compound & space group & method & density of states N(E) averaged over approximately E$_F$ ± 0.4 eV [states/eV per atom] \\
\hline
MgCoNi$_2$C & P4/mmm, #123 & GGA-PBEsol & 0.645 \\